Computed values

Task: estimate the HSE06 result for a near-interfacial C_i defect in the SiO2-on-4H-SiC(1-100) structure (0.6 Å deep in a-SiO2 from interface 2, 1 O + 1 Si bonded in charge state +2, 3 Si bonded in charge state -2) (remark: one site in one model; one charge is only metastable; this method missed its lab check).
Answer: ε(+2/+1) − E_VBM, 4H-SiC -0.30 eV, +2/+1 defect level measured down from the conduction-band bottom of 4H-SiC 3.43 eV, Fermi level above the amorphous SiO2 VBM at which charge states +2 and +1 have equal formation energy 2.18 eV and separation between the amorphous SiO2 conduction-band edge and the +2/+1 trap level, EC − Et 5.29 eV